Simulation summary

We ran PBE0-D3(BJ)/SMD//B3LYP-D4 with 12 explicit outer waters on NH2OH binding to [Ca(H2O)8]²⁺ in water (giving [Ca(NH2OH)(H2O)7]²⁺ + H2O) (ligand, in any protonation state: hydroxylamine) (remark: the same calculation in ωB97M-V/SMD missed its lab check; the method's mean absolute error on like measurements is 2.2 log units) and found that its log10 of the stability constant at 25 °C is 2.5.
We ran PBE0-D3(BJ)/SMD//B3LYP-D4 with 12 explicit outer waters on aqueous complex formation ([Cu(H2O)6]^2+ + C3H6NO2^- = [Cu(C3H6NO2)(H2O)3]^+ + 3 H2O) (ligand, in any protonation state: L-alaninate) (remark: the same calculation in ωB97M-V/SMD missed its lab check; the method's mean absolute error on like measurements is 2.2 log units) and found that its log10 of the stability constant at 25 °C is 12.7.
When C3H4N2 binding to [Pt(H2O)4]²⁺ in water (giving [Pt(C3H4N2)(H2O)3]²⁺ + H2O) (ligand, in any protonation state: pyrazole) is calculated with r²SCAN-D4/SMD//B3LYP-D4 with no outer waters (remark: the same calculation in ωB97M-V/SMD missed its lab check; the method's mean absolute error on like measurements is 8.8 log units), the log10 of the stability constant at 25 °C is 13.7.
When the formation of [PbF3]⁻ from [PbF2(H2O)] and F⁻ in water with release of H2O is calculated with LC-ωPBE-D3(BJ)/SMD//B3LYP-D4 with no outer waters (remark: the same calculation in ωB97M-V/SMD missed its lab check; the method's mean absolute error on like measurements is 8.8 log units), the log10 of the stability constant at 25 °C is 11.4.
When the complex-formation equilibrium Cu(H2O)4⁺ + CO3²⁻ = Cu(CO3)(H2O)2⁻ + 2 H2O in aqueous medium (ligand, in any protonation state: carbonate) is calculated with LC-ωPBE-D3(BJ)/SMD//B3LYP-D4 with no outer waters (remark: the same calculation in ωB97M-V/SMD missed its lab check; the method's mean absolute error on like measurements is 8.8 log units), the log10 of the stability constant at 25 °C is 13.2.
When Ag(H2O)5+ + C3H4N2 = Ag(C3H4N2)(H2O)3+ + 2 H2O (in water) (ligand, in any protonation state: pyrazole) is calculated with ωB97M-V/C-PCM//B3LYP-D4 with no outer waters (remark: the same calculation in ωB97M-V/SMD missed its lab check; a structure keeps a stray imaginary mode), the log10 of the stability constant at 25 °C is 2.6.
We ran PBE0-D3(BJ)/SMD//B3LYP-D4 with no outer waters on HO2⁻ binding to [In(H2O)6]³⁺ in water (giving [In(HO2)(H2O)5]²⁺ + H2O) (ligand, in any protonation state: peroxide) (remark: the same calculation in ωB97M-V/SMD missed its lab check; the method's mean absolute error on like measurements is 8.8 log units) and found that its log10 of the stability constant at 25 °C is 18.1.
We ran ωB97M-V/SMD//B3LYP-D4 with 12 explicit outer waters on the aqueous equilibrium [Zn(H2O)6]²⁺ + P2O7⁴⁻ ⇌ [Zn(P2O7)(H2O)4]²⁻ + 2 H2O (ligand, in any protonation state: pyrophosphate) (remark: this method missed its lab check; the method's mean absolute error on like measurements is 1.8 log units) and found that its log10 of the stability constant at 25 °C is 12.4 and its standard Gibbs free energy of reaction at 25 °C is -71.0 kJ/mol.
We ran r²SCAN-D4/SMD//B3LYP-D4 with no outer waters on NH2OH binding to [Ni(H2O)6]²⁺ in water (giving [Ni(NH2OH)(H2O)5]²⁺ + H2O) (ligand, in any protonation state: hydroxylamine) (remark: the same calculation in ωB97M-V/SMD missed its lab check; the method's mean absolute error on like measurements is 8.8 log units) and found that its log10 of the stability constant at 25 °C is 3.9.
When the aqueous equilibrium [Pb(H2O)6]²⁺ + C3H4N2 ⇌ [Pb(C3H4N2)(H2O)4]²⁺ + 2 H2O (ligand, in any protonation state: pyrazole) is calculated with LC-ωPBE-D3(BJ)/SMD//B3LYP-D4 with no outer waters (remark: the same calculation in ωB97M-V/SMD missed its lab check; the method's mean absolute error on like measurements is 8.8 log units), the log10 of the stability constant at 25 °C is 1.4.
When the aqueous equilibrium [Ru(SO4)(H2O)5]⁺ + SO4²⁻ ⇌ [Ru(SO4)2(H2O)4]⁻ + H2O (ligand, in any protonation state: sulfate) is calculated with LC-ωPBE-D3(BJ)/SMD//B3LYP-D4 with no outer waters (remark: the same calculation in ωB97M-V/SMD missed its lab check; the method's mean absolute error on like measurements is 8.8 log units), the log10 of the stability constant at 25 °C is 14.1.
We ran ωB97M-V/C-PCM//B3LYP-D4 with no outer waters on the aqueous equilibrium [Bi(H2O)8]³⁺ + C2H4O7P2⁴⁻ ⇌ [Bi(C2H5O7P2)(OH)(H2O)4]⁻ + 3 H2O (ligand, in any protonation state: 1-hydroxyethane-1,1-diphosphonate) (remark: the same calculation in ωB97M-V/SMD missed its lab check) and found that its log10 of the stability constant at 25 °C is 72.9.
When the formation of the neutral aqueous complex [InCl3(H2O)3] from [InCl2(H2O)4]⁺ and Cl⁻ with release of H2O is calculated with ωB97M-V/SMD//B3LYP-D4 with 12 explicit outer waters (remark: this method missed its lab check; the method's mean absolute error on like measurements is 1.8 log units), the log10 of the stability constant at 25 °C is -4.1 and the standard Gibbs free energy of reaction at 25 °C is 23.6 kJ/mol.
We ran ωB97M-V/C-PCM//B3LYP-D4 with no outer waters on the aqueous complex-formation reaction Cu(H2O)4⁺ + C2H4NO2⁻ = Cu(C2H4NO2)(H2O)⁰ + 3 H2O (ligand, in any protonation state: glycinate) (remark: the same calculation in ωB97M-V/SMD missed its lab check) and found that its log10 of the stability constant at 25 °C is 12.8.
We ran ωB97M-V/SMD//B3LYP-D4 with 12 explicit outer waters on aqueous complex formation ([Cd(H2O)7]^2+ + C5H7O2^- = [Cd(C5H7O2)(H2O)4]^+ + 3 H2O) (ligand, in any protonation state: acetylacetonate) (remark: this method missed its lab check; the method's mean absolute error on like measurements is 1.8 log units) and found that its log10 of the stability constant at 25 °C is 5.6 and its standard Gibbs free energy of reaction at 25 °C is -32.0 kJ/mol.
When the formation of [La(C2H6O7P2)(H2O)6]⁺ from [La(H2O)9]³⁺ and C2H6O7P2²⁻ in aqueous solution with release of 3 H2O (ligand, in any protonation state: 1-hydroxyethane-1,1-diphosphonate) is calculated with ωB97M-V/SMD//B3LYP-D4 with no outer waters (remark: this method missed its lab check; the method's mean absolute error on like measurements is 8.1 log units), the log10 of the stability constant at 25 °C is 13.7 and the standard Gibbs free energy of reaction at 25 °C is -78.2 kJ/mol.
We ran ωB97M-V/SMD//B3LYP-D4 with no outer waters on the aqueous equilibrium [Cu(H2O)6]²⁺ + C6H5O7³⁻ ⇌ [Cu(C6H5O7)(H2O)3]⁻ + 3 H2O (ligand, in any protonation state: citrate) (remark: this method missed its lab check; the method's mean absolute error on like measurements is 8.1 log units) and found that its log10 of the stability constant at 25 °C is 22.1 and its standard Gibbs free energy of reaction at 25 °C is -126.4 kJ/mol.
When the displacement of one H2O from aqueous [Ga(H2O)6]³⁺ by S2O3²⁻ to form [Ga(S2O3)(H2O)5]⁺ (ligand, in any protonation state: thiosulfate) is calculated with LC-ωPBE-D3(BJ)/SMD//B3LYP-D4 with no outer waters (remark: the same calculation in ωB97M-V/SMD missed its lab check; the method's mean absolute error on like measurements is 8.8 log units), the log10 of the stability constant at 25 °C is 17.4.
When C2H2N3⁻ binding to [Ru(H2O)6]³⁺ in water (giving [Ru(C2H3N3)(OH)(H2O)4]²⁺ + H2O) (ligand, in any protonation state: 1,2,3-triazole) is calculated with LC-ωPBE-D3(BJ)/SMD//B3LYP-D4 with no outer waters (remark: the same calculation in ωB97M-V/SMD missed its lab check; the method's mean absolute error on like measurements is 8.8 log units), the log10 of the stability constant at 25 °C is 29.7.
We ran LC-ωPBE-D3(BJ)/SMD//B3LYP-D4 with no outer waters on [La(H2O)9]³⁺(aq) + HO2⁻(aq) ⇌ [La(HO2)(H2O)7]²⁺(aq) + 2 H2O (ligand, in any protonation state: peroxide) (remark: the same calculation in ωB97M-V/SMD missed its lab check; the method's mean absolute error on like measurements is 8.8 log units) and found that its log10 of the stability constant at 25 °C is 10.7.
We ran ωB97M-V/C-PCM//B3LYP-D4 with no outer waters on aqueous complex formation ([Ni(H2O)6]^2+ + SO3^2- = [Ni(SO3)(H2O)5] + H2O) (ligand, in any protonation state: sulfite) (remark: the same calculation in ωB97M-V/SMD missed its lab check) and found that its log10 of the stability constant at 25 °C is 23.7.
When the displacement of one H2O from aqueous [Ru(H2O)6]³⁺ by HPO4²⁻ to form [Ru(HPO4)(H2O)5]⁺ (ligand, in any protonation state: phosphate) is calculated with PBE0-D3(BJ)/SMD//B3LYP-D4 with no outer waters (remark: the same calculation in ωB97M-V/SMD missed its lab check; the method's mean absolute error on like measurements is 8.8 log units), the log10 of the stability constant at 25 °C is 28.3.
We ran ωB97M-V/SMD//B3LYP-D4 with 12 explicit outer waters on [Pt(H2O)4]²⁺ + C2O4²⁻ = [Pt(C2O4)(H2O)2] + 2 H2O (aqueous) (ligand, in any protonation state: oxalate) (remark: this method missed its lab check; the method's mean absolute error on like measurements is 1.8 log units) and found that its log10 of the stability constant at 25 °C is 10.2 and its standard Gibbs free energy of reaction at 25 °C is -58.1 kJ/mol.
When aqueous complex formation ([Pb(H2O)6]^2+ + C2H3O2^- = [Pb(C2H3O2)(H2O)3]^+ + 3 H2O) (ligand, in any protonation state: acetate) is calculated with r²SCAN-D4/SMD//B3LYP-D4 with 12 explicit outer waters (remark: the same calculation in ωB97M-V/SMD missed its lab check; the method's mean absolute error on like measurements is 1.9 log units), the log10 of the stability constant at 25 °C is 2.6.
When NO3⁻ binding to [Mo(H2O)6]³⁺ in water (giving [Mo(NO3)(H2O)5]²⁺ + H2O) (ligand, in any protonation state: nitrate) is calculated with PBE0-D3(BJ)/SMD//B3LYP-D4 with 12 explicit outer waters (remark: the same calculation in ωB97M-V/SMD missed its lab check; the method's mean absolute error on like measurements is 2.2 log units), the log10 of the stability constant at 25 °C is 3.1.
We ran ωB97M-V/C-PCM//B3LYP-D4 with no outer waters on the aqueous equilibrium [Ba(H2O)9]²⁺ + HO2⁻ ⇌ [Ba(HO2)(H2O)8]⁺ + H2O (ligand, in any protonation state: peroxide) (remark: the same calculation in ωB97M-V/SMD missed its lab check) and found that its log10 of the stability constant at 25 °C is 8.8.
We ran ωB97M-V/SMD//B3LYP-D4 with no outer waters on NH3 binding to [Co(H2O)6]²⁺ in water (giving [Co(NH3)(H2O)5]²⁺ + H2O) (remark: this method missed its lab check; the method's mean absolute error on like measurements is 8.1 log units) and found that its log10 of the stability constant at 25 °C is 4.8 and its standard Gibbs free energy of reaction at 25 °C is -27.5 kJ/mol.
We ran PBE0-D3(BJ)/SMD//B3LYP-D4 with no outer waters on [Fe(H2O)6]²⁺ + C2H6O7P2²⁻ = [Fe(C2H6O7P2)(H2O)4] + 2 H2O (aqueous) (ligand, in any protonation state: 1-hydroxyethane-1,1-diphosphonate) (remark: the same calculation in ωB97M-V/SMD missed its lab check; the method's mean absolute error on like measurements is 8.8 log units) and found that its log10 of the stability constant at 25 °C is 15.1.
We ran ωB97M-V/C-PCM//B3LYP-D4 with no outer waters on the aqueous equilibrium [Au(H2O)2]⁺ + C2O4²⁻ ⇌ [Au(C2O4)(H2O)]⁻ + H2O (ligand, in any protonation state: oxalate) (remark: the same calculation in ωB97M-V/SMD missed its lab check) and found that its log10 of the stability constant at 25 °C is 15.3.
When the reaction of aqueous [ZnCl(H2O)5]⁺ with Cl⁻ yielding dissolved [ZnCl2(H2O)2] plus 3 H2O is calculated with DLPNO-CCSD(T)/CBS//B3LYP-D4 plus ωB97M-V/SMD solvation with no outer waters (remark: the same calculation in ωB97M-V/SMD missed its lab check; the method's mean absolute error on like measurements is 9.5 log units), the log10 of the stability constant at 25 °C is 13.7.
When the aqueous equilibrium [Ru(H2O)6]³⁺ + H2NSO3⁻ ⇌ [Ru(H2NSO3)(H2O)5]²⁺ + H2O (ligand, in any protonation state: sulfamate) is calculated with r²SCAN-D4/SMD//B3LYP-D4 with no outer waters (remark: the same calculation in ωB97M-V/SMD missed its lab check; the method's mean absolute error on like measurements is 8.8 log units), the log10 of the stability constant at 25 °C is 12.2.
When the aqueous equilibrium [RhCl5(H2O)]²⁻ + Cl⁻ ⇌ [RhCl6]³⁻ + H2O is calculated with PBE0-D3(BJ)/SMD//B3LYP-D4 with no outer waters (remark: the same calculation in ωB97M-V/SMD missed its lab check; the method's mean absolute error on like measurements is 8.8 log units), the log10 of the stability constant at 25 °C is -1.9.